Computed values

| compound | case | method | electron affinity [eV] |
|---|---|---|---|
| MoS2 | sheet, -0.8% biaxial strain in its plane | HSE06@PBE | 3.59 |